Compound & System & Method & Remark & Result \\
\hline
a-InGaZnO$_{4}$ (cooling rate 270 K/ps) & O atom (bonded to 2 Ga and 1 Zn; 2.90 Å from the defect) at an O vacancy with one H 2.1 Å away (charge -1; as H on metal; the missing O was bonded to 1 Ga and 3 Zn; the metals nearest to the vacant site are Ga at 1.7 Å, Zn at 1.8 Å, Zn at 2.0 Å, Zn at 2.6 Å and Zn at 2.7 Å) & r²SCAN & such values missed their lab check; a learned potential made the glass; it may ionize in a larger cell; metals trap two of the electrons, and in HSE06 such forms are almost never as stable as charge +1; includes a lasting rearrangement of the glass & ¹⁷O quadrupole coupling C_Q (eQV_zz/h) 4.89 MHz; quadrupolar asymmetry parameter η$_{Q}$ 0.77 \\
amorphous In-Ga mixed oxide with a molar In-to-Ga ratio of 3:1 & O atom (bonded to 4 In; 2.91 Å from the defect) at an O vacancy holding one H (charge +1; as H on metal; the missing O was bonded to 3 In and 1 Ga; nearest metals In at 2.0 Å, In at 2.4 Å, Ga at 2.5 Å, In at 2.6 Å and In at 2.8 Å) & HSE06 on r2SCAN geometries & such values missed their lab check; a learned potential made the glass; includes a lasting rearrangement of the glass & ¹⁷O quadrupole coupling C_Q (eQV_zz/h) 3.04 MHz \\
amorphous In-Ga oxide (In:Ga = 1:1) & O atom (bonded to 1 In and 2 Ga; 3.83 Å from the defect) at an O vacancy (charge +2; the missing O was bonded to 1 In and 3 Ga; nearest metals Ga at 2.2 Å, Ga at 2.3 Å, Ga at 2.3 Å, In at 2.7 Å and Ga at 3.0 Å) & r²SCAN & such values missed their lab check; a learned potential made the glass; the sign means little, as η is near 1 & ¹⁷O quadrupole coupling C_Q (eQV_zz/h) 4.78 MHz; quadrupolar asymmetry parameter η$_{Q}$ 0.90 \\
amorphous In-Ga oxide (In:Ga = 1:5) & O atom (bonded to 3 Ga at 1.86 to 1.89 Å), defect-free, quenched sample 5 & r2SCAN with semicore states & such values missed their lab check; a learned potential made the glass & ¹⁷O quadrupole coupling C_Q (eQV_zz/h) 5.48 MHz \\
amorphous In-Ga-Zn oxide (In:Ga:Zn = 2:3:1) & O atom (neighbours Zn at 1.95 Å (which has 5 O), In at 2.10 Å (6 O), In at 2.22 Å (5 O), In at 2.35 Å (6 O); 2.48 Å from the defect) at interstitial H (charge -1; as H on metal; nearest metals In at 1.9 Å, In at 2.0 Å, Ga at 3.0 Å, Ga at 3.2 Å and In at 3.4 Å) & r²SCAN & such values missed their lab check; a learned potential made the glass; the structure isn't a minimum in HSE06; usually not the lowest form at this charge & ¹⁷O quadrupole coupling C_Q (eQV_zz/h) -1.42 MHz; quadrupolar asymmetry parameter η$_{Q}$ 0.21 \\
amorphous Ga-Zn oxide (Ga:Zn = 5:1) & O atom (bonded to 2 Ga; to 2 Ga and 1 Zn without the defect; 1.55 Å from the defect) at interstitial H (charge +1; as a hydroxyl; nearest metals Ga at 2.3 Å, Ga at 2.5 Å, Zn at 2.6 Å, Ga at 2.6 Å and Zn at 3.1 Å) & LAK on r2SCAN geometries & such values missed their lab check; a learned potential made the glass & ¹⁷O quadrupole coupling C_Q (eQV_zz/h) -5.22 MHz \\
amorphous indium gallium zinc oxide with an atomic ratio of In:Ga:Zn = 1:4:1 & O atom (bonded to 2 In and 1 Ga; 3.01 Å from the defect) at interstitial H (charge +1; as a hydroxyl; nearest metals Ga at 2.4 Å, Ga at 2.6 Å, In at 2.6 Å, Zn at 2.8 Å and In at 3.3 Å) & HSE06 on r2SCAN geometries & such values missed their lab check; a learned potential made the glass; includes a lasting rearrangement of the glass & ¹⁷O quadrupole coupling C_Q (eQV_zz/h) 6.24 MHz \\
amorphous Ga-Zn mixed oxide with a molar Ga-to-Zn ratio of 1:5 & O atom (bonded to 4 Zn at 1.89 to 2.34 Å), defect-free, quenched sample 3 & LAK on r2SCAN geometries & such values missed their lab check; a learned potential made the glass & ¹⁷O quadrupole coupling C_Q (eQV_zz/h) 2.08 MHz \\
amorphous In-Zn mixed oxide with a molar In-to-Zn ratio of 1:5 & O atom (bonded to 4 Zn; 3.88 Å from the defect) at interstitial H (charge -1; as a hydroxyl; nearest metals Zn at 2.4 Å, Zn at 2.6 Å, Zn at 2.7 Å, Zn at 2.9 Å and Zn at 3.0 Å) & HSE06 on r2SCAN geometries & such values missed their lab check; a learned potential made the glass; it may ionize in a larger cell; metals trap two of the electrons, and in HSE06 such forms are almost never as stable as charge +1 & ¹⁷O quadrupole coupling C_Q (eQV_zz/h) -2.00 MHz \\
amorphous indium gallium zinc oxide with an atomic ratio of In:Ga:Zn = 1:3:6 & O atom (bonded to 1 Ga and 3 Zn at 1.89 to 2.12 Å), defect-free, quenched sample 8 & r2SCAN with semicore states & such values missed their lab check; a learned potential made the glass; the sign means little, as η is near 1 & ¹⁷O quadrupole coupling C_Q (eQV_zz/h) 3.53 MHz \\
amorphous Ga-Zn mixed oxide with a molar Ga-to-Zn ratio of 2:1 & O atom (bonded to 3 Ga; 3.36 Å from the defect) at interstitial H (charge -1; as H on metal; nearest metals Ga at 1.6 Å, Ga at 2.5 Å, Ga at 2.9 Å, Ga at 3.0 Å and Ga at 3.2 Å) & r²SCAN & such values missed their lab check; a learned potential made the glass; usually not the lowest form at this charge & ¹⁷O quadrupole coupling C_Q (eQV_zz/h) 6.09 MHz; quadrupolar asymmetry parameter η$_{Q}$ 0.33 \\
amorphous indium gallium zinc oxide with an atomic ratio of In:Ga:Zn = 2:1:3 & O atom (bonded to 1 Ga and 3 Zn; 2.79 Å from the defect) at interstitial H (charge +1; as a hydroxyl; nearest metals In at 2.4 Å, Zn at 2.4 Å, Zn at 2.5 Å, Zn at 2.6 Å and Zn at 2.7 Å) & r²SCAN & such values missed their lab check; a learned potential made the glass; the sign means little, as η is near 1 & ¹⁷O quadrupole coupling C_Q (eQV_zz/h) 2.93 MHz; quadrupolar asymmetry parameter η$_{Q}$ 0.99 \\
amorphous In-Ga mixed oxide with a molar In-to-Ga ratio of 1:2 & O atom (bonded to 2 In and 1 Ga; 3.88 Å from the defect) at interstitial H (charge -1; as H on metal; nearest metals In at 1.8 Å, Ga at 1.9 Å, Ga at 2.6 Å, In at 2.7 Å and Ga at 3.2 Å) & r²SCAN & such values missed their lab check; a learned potential made the glass; usually not the lowest form at this charge & ¹⁷O quadrupole coupling C_Q (eQV_zz/h) 6.24 MHz; quadrupolar asymmetry parameter η$_{Q}$ 0.59 \\
am-Ga$_{2}$O$_{3}$ & O atom (bonded to 4 Ga at 1.88 to 2.25 Å), defect-free, quenched sample 6 & r2SCAN with semicore states & such values missed their lab check; a learned potential made the glass & ¹⁷O quadrupole coupling C_Q (eQV_zz/h) 3.46 MHz \\
amorphous indium gallium zinc oxide with an atomic ratio of In:Ga:Zn = 3:1:2 & O atom (bonded to 2 In and 1 Ga; 3.11 Å from the defect) at an O vacancy with one H 3.6 Å away (charge -1; as H on metal; the missing O was bonded to 3 In and 1 Ga; the metals nearest to the vacant site are Zn at 1.5 Å, Ga at 1.6 Å, In at 2.5 Å, Zn at 2.8 Å and Zn at 3.5 Å) & LAK on r2SCAN geometries & such values missed their lab check; a learned potential made the glass; it may ionize in a larger cell; metals trap two of the electrons, and in HSE06 such forms are almost never as stable as charge +1 & ¹⁷O quadrupole coupling C_Q (eQV_zz/h) 4.24 MHz \\
amorphous In-Zn mixed oxide with a molar In-to-Zn ratio of 1:2 & O atom (bonded to 4 Zn; 3.17 Å from the defect) at interstitial H (charge +1; as a hydroxyl; nearest metals Zn at 2.5 Å, Zn at 2.6 Å, Zn at 2.6 Å, Zn at 2.7 Å and Zn at 2.9 Å) & r²SCAN & such values missed their lab check; a learned potential made the glass & ¹⁷O quadrupole coupling C_Q (eQV_zz/h) 2.05 MHz; quadrupolar asymmetry parameter η$_{Q}$ 0.26 \\